r2SCAN meta-GGA predicts that Na₃P₁₁ (space group Pbcn, orthorhombic) has a computed E_g^dir of 2.03 eV.
r2SCAN meta-GGA gives Ca₃Sn₂Zn (space group Pnma, orthorhombic) a volume magnetization μ_0M of 0.017 T and a spin polarization P at the Fermi energy of 52 %.
r2SCAN+rVV10 shifted to the HSE06 gap gives C₃₂H₃₀N₄O₁₀ (space group P-1, triclinic) a direct-transition absorption onset at α = 1 × 10⁴ cm⁻¹ of 3.79 eV, a computed excess of the optical onset over the energy gap of 0.09 eV, a direct-transition absorption onset at α = 10 × 10⁴ cm⁻¹ of 4.09 eV, a direct optical absorption coefficient α at λ = 589 nm of 0.00 per μm and a limiting efficiency of a 0.5-micrometre-thick solar cell based on the direct absorption spectrum of 0.3 %.
r2SCAN+U gives CoGeO₆Ru (space group P-31c, trigonal) a closest Ge–O contact distance of 1.89 Å, a closest Ru–O contact distance of 1.92 Å and a closest Co–O contact distance of 2.09 Å.
r2SCAN meta-GGA predicts that Al₂BaIrMg (space group P4/mmm, tetragonal) has a magnetic moment per atom of 0.12 μB per atom.
r2SCAN meta-GGA gives Am₂FrLiO₄ (space group Cmcm, orthorhombic) a plasma frequency of 0.29 eV, a root mean square (RMS) electron velocity on the Fermi surface of 0.67 ×10⁵ m/s, a ρ_0 × λ of 445 ×10⁻¹⁶ Ω m², a smallest intraband plasma frequency of 0.23 eV, an ω_p,max of 0.35 eV and a resistivity–mean free path product along the best axis of 378 ×10⁻¹⁶ Ω m².
r2SCAN+rVV10 predicts that La₂NpTe₆Tl₃ (space group C2/m, monoclinic) has a 6d orbital population per Np atom (occupied states) of 2.0, a 5f orbital population per Np atom (occupied states) of 4.2, a mean energy of the filled neptunium 5f states measured from the valence band edge of -0.72 eV, a 5s orbital population per Te atom (occupied states) of 1.7, a mean energy of the filled tellurium 5s states measured from the valence band edge of -10.60 eV and a 5p orbital population per Te atom (occupied states) of 4.4.
r2SCAN meta-GGA predicts that Pd₂SbSc (space group I4/mmm, tetragonal) has a reflectivity (450 nm) of 50 %, a reflectivity (550 nm) of 55 %, a reflectivity (633 nm) of 57 % and a reflectivity (650 nm) of 57 %.
r2SCAN+U gives Co₂Na₃O₆Sb (space group C2/m, monoclinic) a second-order elastic constant C46 of 2.4 GPa.
r2SCAN meta-GGA gives AlCu₃Sc₄ (space group P4/mmm, tetragonal) an imaginary part of the dielectric constant due to interband transitions at 0.5 eV of 71, an imaginary part of the dielectric constant due to interband transitions at 0.75 eV of 24, an imaginary part of the dielectric constant due to interband transitions at 1 eV of 13, an imaginary part of the dielectric constant due to interband transitions at 1.25 eV of 12, an imaginary part of the dielectric constant due to interband transitions at 1.5 eV of 12 and an imaginary part of the dielectric constant due to interband transitions at 2 eV of 11.
r2SCAN meta-GGA predicts that CSe₅Y₆ (space group C2/m, monoclinic) has a shear modulus of elasticity of 49.9 GPa, a modulus of elasticity of 125 GPa, a Poisson's ratio (μ) of 0.25, a theoretical density of 5.70 g/cm³, a modulus of hydrostatic compression of 82.4 GPa and an elastic anisotropy (universal index) of 0.65.
r2SCAN meta-GGA predicts that BiRhSc₄ (space group P2₁/m, monoclinic) has a Bader volume averaged over Sc sites of 14.9 Å^3, a Bader volume averaged over Rh sites of 32.9 Å^3 and a Bader volume averaged over Bi sites of 41.3 Å^3.
r2SCAN meta-GGA gives YMgCo2Ge2 (space group P-3m1) a ⟨μ_spin(Co)⟩ including induced moments of 0.88 μ_B.
HSE06 hybrid DFT gives Cs₂NpSe₆Y₂ (space group C2/m, monoclinic) a computed bandgap of 2.48 eV.
r2SCAN meta-GGA predicts that Ni₂RhZn₄ (space group I4/mmm, tetragonal) has an EFG V_zz (Ni) of -1.41 ×10²¹ V/m², an EFG asymmetry (Ni) of 0.48, a magnitude of C_Q(Ni) of 5.54 MHz, a frequency of the uppermost Ni NQR line of 2.87 MHz, an EFG V_zz (Rh) of 2.39 ×10²¹ V/m² and an EFG asymmetry (Rh) of 0.00.
r2SCAN meta-GGA gives H₆OsSr₂ (space group Fm-3m, cubic) a pressure coefficient of the band gap dE_g/dP of 17.4 meV/GPa, a computed band gap volume deformation potential of -0.94 eV, a computed volume deformation potential of the minimum direct band gap of -1.63 eV and a modulus of hydrostatic compression of 54.3 GPa.
r2SCAN meta-GGA predicts that Al₉Cu₂Sr (space group I4₁/amd, tetragonal) has a real dielectric function ε_1(633 nm) of -27 and an ε_2 at 633 nm of 26.
r2SCAN meta-GGA predicts that IrO₅SrZn (space group C2/c, monoclinic) has an average partial charge on strontium by Bader partitioning of 1.67 e, an average partial charge on zinc by Bader partitioning of 1.35 e, an average partial charge on iridium by Bader partitioning of 2.32 e and an average partial charge on oxygen by Bader partitioning of -1.07 e.
HSE06 hybrid DFT gives LiMnBr4 (space group P-1) a computed bandgap of 1.50 eV.
r2SCAN+rVV10 gives double perovskite AgAsCl₆Cs₂ an energy above the convex hull of 0.0 meV per atom, a cohesive energy (E_coh) of 3.07 eV/atom and a theoretical density of 3.97 g/cm³.
r2SCAN meta-GGA predicts that 119Sn Mössbauer spectroscopy of Ir₄Sn₄Y₃ (space group Immm, orthorhombic) has a ⟨δ⟩ relative to CaSnO₃ or SnO₂ of 1.60 mm/s.
r2SCAN meta-GGA predicts that AuTm₂ (space group Pnma, orthorhombic) has a 5d orbital population per Tm atom (occupied states) of 2.1, a centre of gravity of the occupied Tm 5d states with respect to the Fermi energy of -1.88 eV, a 5d orbital population per Au atom (occupied states) of 9.4 and a centre of gravity of the occupied Au 5d states with respect to the Fermi energy of -5.28 eV.
r2SCAN meta-GGA predicts that Mn₃Ni₁₂V (space group P4/mmm, tetragonal) has a largest magnetic moment from the spin density integrated over an atomic sphere of 3.61 μ_B.
r2SCAN meta-GGA gives YPd3Zn9 (space group C2/m) an imaginary part of the dielectric constant due to interband transitions at 3 eV of 8.5 and an imaginary part of the dielectric constant due to interband transitions at 5 eV of 6.3.
r2SCAN meta-GGA predicts that Ni₉Si₂V (space group P4/mmm, tetragonal) has a 3d orbital population per V atom (occupied states) of 3.9, a centre of gravity of the occupied V 3d states with respect to the Fermi energy of -3.11 eV, a 3d orbital population per Ni atom (occupied states) of 8.9, a centre of gravity of the occupied Ni 3d states with respect to the Fermi energy of -2.47 eV, a 3p orbital population per Si atom (occupied states) of 3.1 and a centre of gravity of the occupied Si 3p states with respect to the Fermi energy of -5.31 eV.
r2SCAN meta-GGA gives Al₂CaGaZn (space group I4mm, tetragonal) an average interband dielectric loss factor ε″ over the 800–2500 nm band of 17.
r2SCAN+rVV10 predicts that PuHCl (space group R-3m) has a hole effective mass m_h* in the (001) plane of 2.1 m0.
r2SCAN meta-GGA gives La₄Pt (space group I4/m, tetragonal) a ρλ product along the least favorable axis of 25.9 ×10⁻¹⁶ Ω m².
r2SCAN meta-GGA gives As₂K₄O₁₆U₃ (space group P2₁/c, monoclinic) an energy above the convex hull of 0.0 meV per atom, a cohesive energy (E_coh) of 5.43 eV/atom, a theoretical density of 5.07 g/cm³ and a SOC-corrected formation energy of -2.608 eV/atom.
r2SCAN meta-GGA predicts that Ag₂AuBa₆Pd (space group P2₁/c, monoclinic) has a density of states at the Fermi level with spin-orbit coupling of 0.66 per eV per atom.
r2SCAN+rVV10 predicts that C₆H₅AsN₂S₂ (space group P-1, triclinic) has a splitting of the top two valence bands of 0.16 eV.
HSE06 hybrid DFT predicts that As₃Be₃ClLi₄O₁₂ (space group P-43n, cubic) has a computed bandgap of 6.60 eV.